Relaxed structures from a DFT study of the etch step *ZnF + *O + HF(g) + H2O(g) → *ZnF-F + *O-H + H2O(g), where F is shared with Zn and Zn (HF splitting its H-F bond over ZnF and O, with H2O as the proton's relay) on fluorinated wurtzite ZnO(10-10), with 11.9 F per nm²

They can include metastable forms, forms that only their symmetry keeps from distorting, and reference structures, such as a clean host or a free molecule. Many lattices were held, and may come from another functional. Learned potentials proposed many of the starting structures, and made any amorphous part.

A slab (33 F, 3 H, 49 O and 64 Zn atoms), relaxed in r2SCAN+rVV10 with the first 72 atoms held:
149
Lattice="12.9027 0 0 0 10.3924 0 0 0 27.5" pbc="T T F"
F 0.228 5.084 6
F 6.679 5.086 6.001
F 0.231 10.291 6
F 6.679 10.28 6.001
F 3.348 4.795 6.56
F 9.8 4.792 6.567
F 3.35 9.99 6.565
F 9.803 9.985 6.575
Zn 5.143 0.086 7.165
Zn 11.598 0.092 7.163
Zn 5.142 5.278 7.165
Zn 11.596 5.282 7.165
Zn 1.609 5.006 7.352
Zn 8.059 5.004 7.354
Zn 1.609 10.204 7.354
Zn 8.057 10.197 7.355
O 4.894 1.881 7.752
O 11.345 1.885 7.753
O 4.891 7.072 7.755
O 11.343 7.074 7.755
F 1.657 1.815 7.924
F 8.106 1.809 7.923
F 1.655 7.01 7.924
F 8.105 7.008 7.924
Zn 6.365 2.623 8.646
Zn 12.816 2.628 8.646
O 0.067 4.546 8.565
O 6.515 4.541 8.564
Zn 6.362 7.818 8.645
Zn 12.815 7.821 8.645
O 0.065 9.74 8.562
O 6.511 9.736 8.564
Zn 3.394 2.386 8.68
Zn 9.843 2.387 8.68
Zn 3.392 7.582 8.68
Zn 9.842 7.583 8.68
F 2.96 4.326 8.984
F 9.396 4.321 8.989
F 2.952 9.521 8.988
F 9.393 9.515 8.994
Zn 0.012 5.168 10.414
Zn 6.463 5.165 10.413
Zn 0.011 10.362 10.412
Zn 6.462 10.361 10.413
O 0.014 1.943 10.505
O 6.466 1.941 10.506
O 0.015 7.141 10.506
O 6.466 7.138 10.506
O 3.229 1.921 10.573
O 9.68 1.92 10.573
O 3.228 7.118 10.574
O 9.68 7.115 10.574
Zn 3.212 5.186 10.766
Zn 9.664 5.185 10.766
Zn 3.213 10.382 10.767
Zn 9.664 10.382 10.767
Zn 1.595 2.583 11.441
Zn 4.875 2.57 11.447
Zn 8.046 2.583 11.441
Zn 11.327 2.569 11.447
Zn 1.595 7.781 11.441
Zn 4.876 7.765 11.447
Zn 8.047 7.78 11.441
Zn 11.326 7.766 11.447
O 1.552 4.545 11.519
O 4.884 4.542 11.481
O 8.002 4.544 11.52
O 11.336 4.541 11.481
O 1.551 9.742 11.519
O 4.884 9.737 11.481
O 8.002 9.741 11.52
O 11.336 9.738 11.481
O 1.545 1.955 13.323
O 4.901 1.962 13.348
O 8.023 1.968 13.321
Zn 4.912 5.182 13.346
O 1.565 7.149 13.311
O 11.358 7.139 13.339
O 4.906 7.16 13.349
O 8.011 7.164 13.316
Zn 4.924 10.378 13.349
Zn 11.372 10.383 13.338
Zn 8.032 0.003 13.373
O 11.361 1.961 13.358
Zn 1.581 5.179 13.387
Zn 8.029 5.198 13.37
Zn 11.374 5.159 13.355
Zn 1.578 10.381 13.382
Zn 9.685 7.787 14.042
Zn 3.214 2.584 14.074
Zn 9.686 2.601 14.079
Zn 3.224 7.807 14.062
O 3.255 4.528 14.204
O 9.689 4.546 14.212
O 3.258 9.746 14.199
O 9.703 9.732 14.207
O 0.019 4.527 14.342
O 6.471 4.56 14.334
O 0.002 9.727 14.336
Zn 6.475 2.59 14.423
Zn 0.032 7.747 14.428
Zn 6.476 7.798 14.426
O 6.48 9.77 14.357
Zn 0.031 2.557 14.494
F 2.976 6.937 15.836
F 2.972 1.741 15.867
F 9.479 1.756 15.888
F 9.482 6.989 15.865
Zn 3.434 4.985 16.1
Zn 9.854 5 16.101
Zn 3.429 10.204 16.108
Zn 9.872 10.196 16.076
Zn 12.874 0.043 16.176
Zn 6.375 0.064 16.221
Zn 12.831 5.15 16.226
Zn 6.373 5.28 16.173
O 6.527 1.987 16.279
O 0.056 7.091 16.268
O 6.552 7.193 16.278
O 0.065 1.949 16.359
F 1.685 9.455 16.653
F 1.707 4.419 16.814
F 8.108 4.488 16.887
F 8.154 9.659 16.91
O 11.304 4.507 17.096
O 4.916 4.56 17.096
O 4.898 9.692 17.085
O 11.349 9.672 17.093
Zn 8.024 2.492 17.482
Zn 1.634 7.58 17.465
Zn 8.085 7.65 17.482
Zn 1.614 2.424 17.622
Zn 11.598 7.786 17.582
Zn 5.156 2.762 17.683
Zn 5.152 7.897 17.678
Zn 11.596 2.752 17.822
H 11.452 0.118 18.285
F 3.411 2.298 18.309
F 3.368 7.382 18.278
F 9.818 7.475 18.306
F 9.682 2.408 18.37
F 1.265 0.623 18.774
F 0.315 3.216 18.826
F 6.705 7.746 18.841
F 0.23 7.82 18.791
F 6.662 2.53 18.869
H 0.317 0.706 19.049
O 11.757 0.862 18.956
H 11.169 0.881 19.72

A slab (33 F, 3 H, 49 O and 64 Zn atoms), relaxed in r2SCAN+rVV10 with the first 72 atoms held:
149
Lattice="12.9027 0 0 0 10.3924 0 0 0 27.5" pbc="T T F"
F 0.228 5.084 6
F 6.679 5.086 6.001
F 0.231 10.291 6
F 6.679 10.28 6.001
F 3.348 4.795 6.56
F 9.8 4.792 6.567
F 3.35 9.99 6.565
F 9.803 9.985 6.575
Zn 5.143 0.086 7.165
Zn 11.598 0.092 7.163
Zn 5.142 5.278 7.165
Zn 11.596 5.282 7.165
Zn 1.609 5.006 7.352
Zn 8.059 5.004 7.354
Zn 1.609 10.204 7.354
Zn 8.057 10.197 7.355
O 4.894 1.881 7.752
O 11.345 1.885 7.753
O 4.891 7.072 7.755
O 11.343 7.074 7.755
F 1.657 1.815 7.924
F 8.106 1.809 7.923
F 1.655 7.01 7.924
F 8.105 7.008 7.924
Zn 6.365 2.623 8.646
Zn 12.816 2.628 8.646
O 0.067 4.546 8.565
O 6.515 4.541 8.564
Zn 6.362 7.818 8.645
Zn 12.815 7.821 8.645
O 0.065 9.74 8.562
O 6.511 9.736 8.564
Zn 3.394 2.386 8.68
Zn 9.843 2.387 8.68
Zn 3.392 7.582 8.68
Zn 9.842 7.583 8.68
F 2.96 4.326 8.984
F 9.396 4.321 8.989
F 2.952 9.521 8.988
F 9.393 9.515 8.994
Zn 0.012 5.168 10.414
Zn 6.463 5.165 10.413
Zn 0.011 10.362 10.412
Zn 6.462 10.361 10.413
O 0.014 1.943 10.505
O 6.466 1.941 10.506
O 0.015 7.141 10.506
O 6.466 7.138 10.506
O 3.229 1.921 10.573
O 9.68 1.92 10.573
O 3.228 7.118 10.574
O 9.68 7.115 10.574
Zn 3.212 5.186 10.766
Zn 9.664 5.185 10.766
Zn 3.213 10.382 10.767
Zn 9.664 10.382 10.767
Zn 1.595 2.583 11.441
Zn 4.875 2.57 11.447
Zn 8.046 2.583 11.441
Zn 11.327 2.569 11.447
Zn 1.595 7.781 11.441
Zn 4.876 7.765 11.447
Zn 8.047 7.78 11.441
Zn 11.326 7.766 11.447
O 1.552 4.545 11.519
O 4.884 4.542 11.481
O 8.002 4.544 11.52
O 11.336 4.541 11.481
O 1.551 9.742 11.519
O 4.884 9.737 11.481
O 8.002 9.741 11.52
O 11.336 9.738 11.481
O 1.599 1.945 13.311
O 4.938 1.957 13.317
O 8.049 1.971 13.332
Zn 4.893 5.18 13.342
O 11.34 7.136 13.347
O 1.544 7.156 13.317
O 4.893 7.157 13.344
O 8.005 7.154 13.316
Zn 4.923 10.381 13.348
Zn 11.372 10.377 13.345
Zn 8.014 0.008 13.369
O 11.376 1.961 13.366
Zn 1.551 5.188 13.375
Zn 8.021 5.183 13.382
Zn 11.334 5.155 13.36
Zn 1.557 10.374 13.388
Zn 3.215 7.819 14.032
Zn 3.257 2.577 14.064
Zn 9.703 2.573 14.14
Zn 9.667 7.793 14.055
O 3.22 4.526 14.183
O 9.675 4.527 14.247
O 9.69 9.741 14.198
O 3.249 9.753 14.204
O 12.899 4.54 14.35
O 6.447 4.561 14.332
O 12.898 9.712 14.348
Zn 0.072 2.566 14.448
Zn 6.483 2.589 14.417
Zn 0.008 7.741 14.439
Zn 6.469 7.786 14.423
O 6.471 9.757 14.357
F 2.96 6.933 15.807
F 3.479 1.808 15.876
F 9.471 6.965 15.866
F 9.55 1.799 15.993
Zn 3.363 4.962 16.071
Zn 9.777 4.952 16.15
Zn 3.44 10.202 16.103
Zn 9.834 10.222 16.065
Zn 6.378 0.044 16.226
Zn 12.865 0.07 16.201
O 0.354 1.911 16.235
Zn 12.761 5.109 16.231
Zn 6.259 5.271 16.176
O 6.516 1.967 16.256
O 0.024 7.066 16.307
O 6.508 7.177 16.272
F 1.704 9.478 16.692
F 1.651 4.528 16.934
F 8.006 4.571 16.906
F 8.143 9.602 16.89
O 11.332 9.7 17.049
O 4.824 4.465 17.06
O 11.254 4.469 17.134
O 4.897 9.701 17.115
Zn 1.649 7.546 17.374
Zn 4.906 2.614 17.547
Zn 8.074 7.597 17.468
Zn 11.561 7.847 17.541
Zn 7.775 2.58 17.597
Zn 1.462 2.515 17.66
Zn 5.15 7.908 17.693
Zn 11.275 2.918 18.207
H 11.25 0.335 18.276
F 3.344 7.373 18.26
F 9.829 7.431 18.294
F 3.175 2.202 18.361
F 9.324 2.838 18.573
F 6.704 7.685 18.836
F 0.295 8.098 18.76
O 11.34 1.085 18.94
F 6.313 2.403 18.857
F 0.197 3.137 18.956
F 0.904 0.069 19.146
H 0.69 9.519 19.083
H 12.221 0.94 19.329

A slab (33 F, 3 H, 49 O and 64 Zn atoms), relaxed in r2SCAN+rVV10 with the first 72 atoms held:
149
Lattice="12.9027 0 0 0 10.3924 0 0 0 27.5" pbc="T T F"
F 0.228 5.084 6
F 6.679 5.086 6.001
F 0.231 10.291 6
F 6.679 10.28 6.001
F 3.348 4.795 6.56
F 9.8 4.792 6.567
F 3.35 9.99 6.565
F 9.803 9.985 6.575
Zn 5.143 0.086 7.165
Zn 11.598 0.092 7.163
Zn 5.142 5.278 7.165
Zn 11.596 5.282 7.165
Zn 1.609 5.006 7.352
Zn 8.059 5.004 7.354
Zn 1.609 10.204 7.354
Zn 8.057 10.197 7.355
O 4.894 1.881 7.752
O 11.345 1.885 7.753
O 4.891 7.072 7.755
O 11.343 7.074 7.755
F 1.657 1.815 7.924
F 8.106 1.809 7.923
F 1.655 7.01 7.924
F 8.105 7.008 7.924
Zn 6.365 2.623 8.646
Zn 12.816 2.628 8.646
O 0.067 4.546 8.565
O 6.515 4.541 8.564
Zn 6.362 7.818 8.645
Zn 12.815 7.821 8.645
O 0.065 9.74 8.562
O 6.511 9.736 8.564
Zn 3.394 2.386 8.68
Zn 9.843 2.387 8.68
Zn 3.392 7.582 8.68
Zn 9.842 7.583 8.68
F 2.96 4.326 8.984
F 9.396 4.321 8.989
F 2.952 9.521 8.988
F 9.393 9.515 8.994
Zn 0.012 5.168 10.414
Zn 6.463 5.165 10.413
Zn 0.011 10.362 10.412
Zn 6.462 10.361 10.413
O 0.014 1.943 10.505
O 6.466 1.941 10.506
O 0.015 7.141 10.506
O 6.466 7.138 10.506
O 3.229 1.921 10.573
O 9.68 1.92 10.573
O 3.228 7.118 10.574
O 9.68 7.115 10.574
Zn 3.212 5.186 10.766
Zn 9.664 5.185 10.766
Zn 3.213 10.382 10.767
Zn 9.664 10.382 10.767
Zn 1.595 2.583 11.441
Zn 4.875 2.57 11.447
Zn 8.046 2.583 11.441
Zn 11.327 2.569 11.447
Zn 1.595 7.781 11.441
Zn 4.876 7.765 11.447
Zn 8.047 7.78 11.441
Zn 11.326 7.766 11.447
O 1.552 4.545 11.519
O 4.884 4.542 11.481
O 8.002 4.544 11.52
O 11.336 4.541 11.481
O 1.551 9.742 11.519
O 4.884 9.737 11.481
O 8.002 9.741 11.52
O 11.336 9.738 11.481
O 1.558 1.964 13.321
O 4.91 1.957 13.337
O 8.022 1.959 13.32
Zn 4.926 5.187 13.336
O 8.013 7.149 13.315
O 11.357 7.133 13.341
O 1.558 7.156 13.309
O 4.907 7.162 13.345
Zn 11.367 10.365 13.35
Zn 1.572 0 13.379
O 11.365 1.948 13.356
Zn 1.566 5.189 13.376
Zn 8.046 5.18 13.389
Zn 11.357 5.152 13.36
Zn 4.919 10.376 13.352
Zn 8.032 10.385 13.377
Zn 3.232 2.614 14.035
Zn 3.224 7.814 14.031
Zn 9.687 2.57 14.096
Zn 9.683 7.761 14.069
O 9.699 4.515 14.25
O 3.25 4.555 14.183
O 9.698 9.709 14.206
O 3.243 9.75 14.214
O 0.015 4.533 14.343
O 6.469 4.549 14.331
O 0.014 9.73 14.348
Zn 6.478 2.579 14.425
Zn 0.024 7.753 14.429
Zn 6.481 7.787 14.426
O 6.473 9.759 14.354
Zn 0.027 2.563 14.472
F 3.075 1.777 15.838
F 2.974 6.996 15.831
F 9.465 1.713 15.886
F 9.489 6.904 15.862
Zn 3.442 5.059 16.059
Zn 3.415 10.191 16.114
Zn 9.838 10.163 16.094
Zn 6.371 0.041 16.222
Zn 12.824 0.038 16.194
Zn 9.874 4.902 16.17
Zn 12.821 5.181 16.215
Zn 6.349 5.256 16.177
O 0.13 1.939 16.326
O 6.498 1.969 16.28
O 0.074 7.11 16.275
O 6.528 7.17 16.273
F 1.72 4.469 16.805
F 8.083 4.505 16.887
F 1.673 9.602 16.869
F 8.125 9.594 16.899
O 11.375 4.422 17.12
O 4.874 4.509 17.064
O 11.329 9.624 17.061
O 4.886 9.694 17.097
Zn 1.661 2.486 17.402
Zn 7.933 2.496 17.522
Zn 1.623 7.614 17.485
Zn 8.08 7.581 17.478
Zn 11.585 7.786 17.611
Zn 5.064 2.708 17.657
Zn 5.152 7.903 17.69
Zn 11.595 2.711 17.937
F 3.316 2.176 18.303
F 9.595 2.587 18.326
F 3.36 7.377 18.274
F 9.812 7.377 18.293
H 11.467 0.191 18.377
F 6.698 7.688 18.836
F 0.22 7.794 18.811
O 11.638 0.993 18.945
F 6.537 2.507 18.874
F 0.513 3.099 18.881
H 12.405 0.829 19.532
H 0.892 2.078 19.983
F 0.943 1.214 20.393

A slab (33 F, 3 H, 49 O and 64 Zn atoms), relaxed in r2SCAN+rVV10 with the first 72 atoms held:
149
Lattice="12.9027 0 0 0 10.3924 0 0 0 27.5" pbc="T T F"
F 0.228 5.084 6
F 6.679 5.086 6.001
F 0.231 10.291 6
F 6.679 10.28 6.001
F 3.348 4.795 6.56
F 9.8 4.792 6.567
F 3.35 9.99 6.565
F 9.803 9.985 6.575
Zn 5.143 0.086 7.165
Zn 11.598 0.092 7.163
Zn 5.142 5.278 7.165
Zn 11.596 5.282 7.165
Zn 1.609 5.006 7.352
Zn 8.059 5.004 7.354
Zn 1.609 10.204 7.354
Zn 8.057 10.197 7.355
O 4.894 1.881 7.752
O 11.345 1.885 7.753
O 4.891 7.072 7.755
O 11.343 7.074 7.755
F 1.657 1.815 7.924
F 8.106 1.809 7.923
F 1.655 7.01 7.924
F 8.105 7.008 7.924
Zn 6.365 2.623 8.646
Zn 12.816 2.628 8.646
O 0.067 4.546 8.565
O 6.515 4.541 8.564
Zn 6.362 7.818 8.645
Zn 12.815 7.821 8.645
O 0.065 9.74 8.562
O 6.511 9.736 8.564
Zn 3.394 2.386 8.68
Zn 9.843 2.387 8.68
Zn 3.392 7.582 8.68
Zn 9.842 7.583 8.68
F 2.96 4.326 8.984
F 9.396 4.321 8.989
F 2.952 9.521 8.988
F 9.393 9.515 8.994
Zn 0.012 5.168 10.414
Zn 6.463 5.165 10.413
Zn 0.011 10.362 10.412
Zn 6.462 10.361 10.413
O 0.014 1.943 10.505
O 6.466 1.941 10.506
O 0.015 7.141 10.506
O 6.466 7.138 10.506
O 3.229 1.921 10.573
O 9.68 1.92 10.573
O 3.228 7.118 10.574
O 9.68 7.115 10.574
Zn 3.212 5.186 10.766
Zn 9.664 5.185 10.766
Zn 3.213 10.382 10.767
Zn 9.664 10.382 10.767
Zn 1.595 2.583 11.441
Zn 4.875 2.57 11.447
Zn 8.046 2.583 11.441
Zn 11.327 2.569 11.447
Zn 1.595 7.781 11.441
Zn 4.876 7.765 11.447
Zn 8.047 7.78 11.441
Zn 11.326 7.766 11.447
O 1.552 4.545 11.519
O 4.884 4.542 11.481
O 8.002 4.544 11.52
O 11.336 4.541 11.481
O 1.551 9.742 11.519
O 4.884 9.737 11.481
O 8.002 9.741 11.52
O 11.336 9.738 11.481
O 1.545 1.908 13.3
O 4.934 1.944 13.329
O 11.328 1.949 13.324
O 8.014 1.958 13.317
Zn 11.378 5.186 13.337
O 1.578 7.17 13.333
O 8.017 7.159 13.321
O 11.364 7.156 13.344
Zn 11.353 10.374 13.341
Zn 1.601 5.202 13.383
Zn 4.88 5.183 13.357
Zn 8.01 5.195 13.368
O 4.871 7.162 13.363
Zn 1.581 10.327 13.399
Zn 4.922 10.358 13.361
Zn 8.037 10.385 13.383
Zn 3.227 2.511 14.021
Zn 9.671 2.624 14.028
Zn 9.684 7.783 14.054
O 3.237 4.455 14.187
O 9.695 4.563 14.211
Zn 3.212 7.85 14.175
O 3.275 9.8 14.243
O 0.023 4.494 14.292
O 6.459 4.545 14.333
O 9.706 9.725 14.256
Zn 0.017 2.517 14.398
Zn 6.471 2.57 14.437
Zn 6.459 7.778 14.418
O 6.491 9.745 14.353
O 12.866 9.754 14.361
Zn 0.044 7.768 14.454
F 9.495 1.775 15.837
F 3.02 6.719 15.822
F 3.078 1.845 15.879
F 9.553 6.997 15.896
Zn 3.429 4.78 16.097
Zn 9.861 4.991 16.09
F 1.69 8.886 16.087
Zn 9.869 10.228 16.111
Zn 0.152 0.016 16.23
Zn 6.298 0.022 16.209
Zn 12.805 5.021 16.158
Zn 6.393 5.237 16.183
O 12.853 6.952 16.249
O 6.544 1.932 16.29
O 12.866 1.972 16.261
O 6.57 7.153 16.268
Zn 3.236 10.218 16.266
F 1.659 4.337 16.927
F 8.145 4.387 16.88
F 8.156 9.671 16.928
O 4.824 9.605 17.017
O 4.94 4.511 17.105
O 11.4 9.642 17.099
O 11.283 4.544 17.174
Zn 1.601 7.393 17.386
Zn 8.092 2.385 17.475
Zn 11.532 7.607 17.529
Zn 8.039 7.667 17.499
F 1.696 0.333 17.592
Zn 1.629 2.331 17.582
Zn 11.55 2.705 17.603
Zn 5.09 7.829 17.639
Zn 5.195 2.721 17.71
H 11.519 10.007 18.057
F 9.827 2.044 18.265
F 3.303 7.322 18.269
F 9.784 7.512 18.324
F 3.416 2.39 18.38
F 0.212 7.843 18.719
F 6.633 7.711 18.829
F 0.128 2.463 18.889
F 6.75 2.515 18.859
O 12.078 10.358 19.436
H 12.545 0.823 19.471
H 12.744 9.666 19.57

A slab (33 F, 1 H, 48 O and 64 Zn atoms), relaxed in r2SCAN+rVV10 with the first 72 atoms held:
146
Lattice="12.9027 0 0 0 10.3924 0 0 0 27.5" pbc="T T F"
F 0.228 5.084 6
F 6.679 5.086 6.001
F 0.231 10.291 6
F 6.679 10.28 6.001
F 3.348 4.795 6.56
F 9.8 4.792 6.567
F 3.35 9.99 6.565
F 9.803 9.985 6.575
Zn 5.143 0.086 7.165
Zn 11.598 0.092 7.163
Zn 5.142 5.278 7.165
Zn 11.596 5.282 7.165
Zn 1.609 5.006 7.352
Zn 8.059 5.004 7.354
Zn 1.609 10.204 7.354
Zn 8.057 10.197 7.355
O 4.894 1.881 7.752
O 11.345 1.885 7.753
O 4.891 7.072 7.755
O 11.343 7.074 7.755
F 1.657 1.815 7.924
F 8.106 1.809 7.923
F 1.655 7.01 7.924
F 8.105 7.008 7.924
Zn 6.365 2.623 8.646
Zn 12.816 2.628 8.646
O 0.067 4.546 8.565
O 6.515 4.541 8.564
Zn 6.362 7.818 8.645
Zn 12.815 7.821 8.645
O 0.065 9.74 8.562
O 6.511 9.736 8.564
Zn 3.394 2.386 8.68
Zn 9.843 2.387 8.68
Zn 3.392 7.582 8.68
Zn 9.842 7.583 8.68
F 2.96 4.326 8.984
F 9.396 4.321 8.989
F 2.952 9.521 8.988
F 9.393 9.515 8.994
Zn 0.012 5.168 10.414
Zn 6.463 5.165 10.413
Zn 0.011 10.362 10.412
Zn 6.462 10.361 10.413
O 0.014 1.943 10.505
O 6.466 1.941 10.506
O 0.015 7.141 10.506
O 6.466 7.138 10.506
O 3.229 1.921 10.573
O 9.68 1.92 10.573
O 3.228 7.118 10.574
O 9.68 7.115 10.574
Zn 3.212 5.186 10.766
Zn 9.664 5.185 10.766
Zn 3.213 10.382 10.767
Zn 9.664 10.382 10.767
Zn 1.595 2.583 11.441
Zn 4.875 2.57 11.447
Zn 8.046 2.583 11.441
Zn 11.327 2.569 11.447
Zn 1.595 7.781 11.441
Zn 4.876 7.765 11.447
Zn 8.047 7.78 11.441
Zn 11.326 7.766 11.447
O 1.552 4.545 11.519
O 4.884 4.542 11.481
O 8.002 4.544 11.52
O 11.336 4.541 11.481
O 1.551 9.742 11.519
O 4.884 9.737 11.481
O 8.002 9.741 11.52
O 11.336 9.738 11.481
Zn 11.292 0.013 13.306
O 1.614 1.954 13.324
O 4.934 1.967 13.321
O 8.05 1.972 13.328
Zn 4.915 5.182 13.344
O 1.602 7.125 13.293
O 11.329 7.107 13.33
O 4.908 7.161 13.341
O 8.021 7.166 13.316
Zn 1.576 0.004 13.399
Zn 7.986 0.008 13.371
O 11.401 1.97 13.389
Zn 11.352 5.125 13.362
Zn 1.582 5.154 13.384
Zn 8.035 5.2 13.376
Zn 4.889 10.391 13.359
Zn 3.242 7.838 14.04
Zn 3.264 2.59 14.113
Zn 9.7 2.566 14.133
Zn 9.683 7.821 14.067
O 3.249 4.543 14.218
O 9.684 4.514 14.229
O 12.858 9.616 14.223
O 9.661 9.765 14.192
O 6.47 4.573 14.337
O 3.221 9.771 14.258
Zn 6.488 2.6 14.419
O 0.016 4.525 14.359
Zn 0.038 7.599 14.38
Zn 6.478 7.799 14.42
O 6.444 9.768 14.353
Zn 0.093 2.54 14.501
H 12.461 9.666 15.175
F 9.466 6.942 15.849
F 3.04 7.044 15.839
F 3.598 1.84 15.909
F 9.587 1.837 16.009
Zn 9.822 4.951 16.115
Zn 3.45 5.087 16.078
Zn 9.905 10.28 16.095
Zn 6.365 0.079 16.217
Zn 12.81 5.132 16.243
Zn 6.351 5.291 16.187
O 0.136 7.062 16.236
Zn 3.369 10.246 16.171
O 0.585 2.025 16.282
O 6.582 1.99 16.259
O 6.545 7.207 16.272
O 11.603 9.568 16.421
F 8.073 4.536 16.92
F 8.192 9.708 16.863
F 1.74 4.717 16.983
F 1.655 9.685 16.963
Zn 12.817 0.467 17.108
O 4.888 4.522 17.065
O 11.285 4.537 17.145
O 4.891 9.717 17.088
Zn 1.648 7.641 17.45
Zn 8.096 7.697 17.439
Zn 11.644 7.895 17.44
Zn 4.995 2.67 17.541
Zn 7.888 2.553 17.6
Zn 1.584 2.804 17.721
Zn 5.162 7.936 17.691
F 9.876 7.727 18.191
Zn 11.347 3.033 18.294
F 3.369 7.423 18.286
F 3.26 2.312 18.405
F 11.669 1.14 18.495
F 9.434 2.757 18.629
F 0.21 7.999 18.711
F 6.408 2.44 18.847
F 6.738 7.759 18.82
F 0.258 3.361 18.98

A slab (33 F, 1 H, 48 O and 64 Zn atoms), relaxed in r2SCAN+rVV10 with the first 72 atoms held:
146
Lattice="12.9027 0 0 0 10.3924 0 0 0 27.5" pbc="T T F"
F 0.228 5.084 6
F 6.679 5.086 6.001
F 0.231 10.291 6
F 6.679 10.28 6.001
F 3.348 4.795 6.56
F 9.8 4.792 6.567
F 3.35 9.99 6.565
F 9.803 9.985 6.575
Zn 5.143 0.086 7.165
Zn 11.598 0.092 7.163
Zn 5.142 5.278 7.165
Zn 11.596 5.282 7.165
Zn 1.609 5.006 7.352
Zn 8.059 5.004 7.354
Zn 1.609 10.204 7.354
Zn 8.057 10.197 7.355
O 4.894 1.881 7.752
O 11.345 1.885 7.753
O 4.891 7.072 7.755
O 11.343 7.074 7.755
F 1.657 1.815 7.924
F 8.106 1.809 7.923
F 1.655 7.01 7.924
F 8.105 7.008 7.924
Zn 6.365 2.623 8.646
Zn 12.816 2.628 8.646
O 0.067 4.546 8.565
O 6.515 4.541 8.564
Zn 6.362 7.818 8.645
Zn 12.815 7.821 8.645
O 0.065 9.74 8.562
O 6.511 9.736 8.564
Zn 3.394 2.386 8.68
Zn 9.843 2.387 8.68
Zn 3.392 7.582 8.68
Zn 9.842 7.583 8.68
F 2.96 4.326 8.984
F 9.396 4.321 8.989
F 2.952 9.521 8.988
F 9.393 9.515 8.994
Zn 0.012 5.168 10.414
Zn 6.463 5.165 10.413
Zn 0.011 10.362 10.412
Zn 6.462 10.361 10.413
O 0.014 1.943 10.505
O 6.466 1.941 10.506
O 0.015 7.141 10.506
O 6.466 7.138 10.506
O 3.229 1.921 10.573
O 9.68 1.92 10.573
O 3.228 7.118 10.574
O 9.68 7.115 10.574
Zn 3.212 5.186 10.766
Zn 9.664 5.185 10.766
Zn 3.213 10.382 10.767
Zn 9.664 10.382 10.767
Zn 1.595 2.583 11.441
Zn 4.875 2.57 11.447
Zn 8.046 2.583 11.441
Zn 11.327 2.569 11.447
Zn 1.595 7.781 11.441
Zn 4.876 7.765 11.447
Zn 8.047 7.78 11.441
Zn 11.326 7.766 11.447
O 1.552 4.545 11.519
O 4.884 4.542 11.481
O 8.002 4.544 11.52
O 11.336 4.541 11.481
O 1.551 9.742 11.519
O 4.884 9.737 11.481
O 8.002 9.741 11.52
O 11.336 9.738 11.481
O 1.642 1.926 13.251
O 4.922 1.951 13.317
O 8.029 1.962 13.298
O 1.567 7.13 13.307
O 11.335 7.121 13.336
O 8.037 7.16 13.331
Zn 11.373 10.385 13.341
Zn 8.036 0 13.391
O 11.386 1.967 13.353
Zn 4.894 5.145 13.362
Zn 11.365 5.141 13.351
Zn 1.583 5.159 13.381
Zn 8.016 5.185 13.375
O 4.893 7.136 13.355
Zn 1.55 10.37 13.4
Zn 4.903 10.375 13.362
Zn 3.24 2.53 14.138
Zn 9.699 2.556 14.103
Zn 3.224 7.812 14.07
Zn 9.689 7.843 14.067
O 3.227 4.499 14.241
O 9.689 4.517 14.226
O 3.224 9.748 14.243
O 0.012 4.462 14.344
O 9.728 9.781 14.287
Zn 0.12 2.479 14.441
Zn 6.476 2.542 14.433
O 6.467 4.535 14.353
Zn 0.022 7.738 14.385
Zn 6.473 7.78 14.421
O 6.475 9.75 14.35
O 12.876 9.701 14.374
F 8.956 1.811 15.825
F 2.887 6.934 15.835
O 1.056 1.639 15.932
F 3.704 1.841 15.94
F 9.598 7.026 15.895
Zn 9.882 0.05 16.125
Zn 3.375 5.001 16.116
Zn 9.79 5.014 16.075
Zn 3.312 10.26 16.146
Zn 6.313 0.031 16.221
Zn 0.006 0.077 16.209
F 11.333 1.621 16.192
Zn 12.816 5.143 16.157
Zn 6.329 5.228 16.2
O 0.022 7.08 16.228
O 6.396 1.954 16.293
O 6.564 7.146 16.266
F 8.102 4.467 16.946
F 8.188 9.671 16.909
F 1.631 4.466 16.984
F 1.667 9.485 16.982
O 4.827 9.603 17.019
O 4.842 4.573 17.132
O 11.266 4.7 17.176
O 11.368 9.56 17.174
Zn 1.646 2.435 17.521
Zn 7.855 2.464 17.52
Zn 1.58 7.528 17.491
Zn 11.502 7.486 17.547
Zn 8.039 7.677 17.476
Zn 4.987 2.707 17.588
Zn 5.098 7.841 17.659
Zn 11.251 2.912 17.783
H 11.325 9.914 18.076
F 3.322 7.29 18.284
F 9.751 7.43 18.345
F 9.577 2.163 18.369
F 3.261 2.295 18.46
F 12.891 2.357 18.582
F 0.117 7.553 18.788
F 6.65 7.742 18.829
F 6.488 2.576 18.865
